Computed values

We ran r2SCAN meta-GGA on AgScSeS (R3m) (remark: without LO-TO splitting) and found that its top zone-centre optical mode is 344 1/cm.
We ran r2SCAN meta-GGA on Ba2Ag2TeSeF2 (P4mm) and found that its highest electromechanical coupling k² in the thickness-shear mode is 0.0 %, its highest transverse thin-film piezoelectric coefficient e31,f is 0.06 C/m² and its largest energy harvesting figure of merit e31,f²/ε is 0.03 GPa.
We ran r2SCAN meta-GGA on wurtz-kesterite Li2ZnSnS4 and found that its rate of change of the top mode's frequency with pressure is 15.2 cm-1/GPa, its mode Grüneisen parameter of the highest-frequency phonon is 1.63, its minimum mode Grüneisen parameter for frequencies at or above 50 cm-1 is -0.8 and its incompressibility is 42 GPa.
When CaAg2F8 (I422) is calculated with r2SCAN meta-GGA, the Fröhlich coupling constant α for electrons is 5.53, the Fröhlich electron-phonon coupling parameter for holes is 5.44, the polaron binding energy Ep (holes) is 258 meV and the average longitudinal optical (LO) phonon energy is 43 meV.
When ordered Mg0.75Zn0.25Se (P-43m) is calculated with r2SCAN and r2SCAN+rVV10, the ε(0) is 7.3.
We ran r2SCAN meta-GGA on Na6Be8O11 (P-1) and found that its phonon contribution to the Helmholtz free energy (T = 50 K) is 88 meV per atom, its phonon contribution to the Helmholtz free energy (T = 100 K) is 87 meV per atom, its phonon contribution to the Helmholtz free energy (T = 200 K) is 80 meV per atom, its phonon contribution to the Helmholtz free energy (T = 298 K) is 66 meV per atom, its phonon contribution to the Helmholtz free energy (T = 600 K) is -7 meV per atom and its phonon contribution to the Helmholtz free energy (T = 1000 K) is -156 meV per atom.
We ran r2SCAN + spin-orbit coupling on electrons in Ag2ZnSiS4 (Pc) and found that its Seebeck coefficient (1e+18 cm⁻³ doping, 300 K) is -305 uV/K, its Seebeck coefficient (1e+19 cm⁻³ doping, 300 K) is -129 uV/K and its Seebeck coefficient (1e+20 cm⁻³ doping, 300 K) is -35 uV/K.
We ran r2SCAN meta-GGA on Zn3Mo2O9 (P21/m) and found that its ε(0) is 8.9.
We ran r2SCAN meta-GGA on beta-YF3-type gadolinium(III) fluoride (at 300 K) and found that its frequency at 50% cumulative lattice thermal conductivity is 59 1/cm and its frequency at 90% cumulative lattice thermal conductivity is 182 1/cm.
We ran r2SCAN meta-GGA on aragonite-type lanthanum orthoborate and found that its highest infrared-active longitudinal optical mode frequency is 1389 1/cm.
When Ni(BF4)F (C2/c) is calculated with r2SCAN+U, the hull distance is 0.0 meV per atom and the crystal density is 3.37 g cm⁻³.
We ran r2SCAN+rVV10 and r2SCAN on C3H5N5O3Zn (Cc) and found that its 46 component of the elastic stiffness tensor in Voigt notation is 4.3 GPa.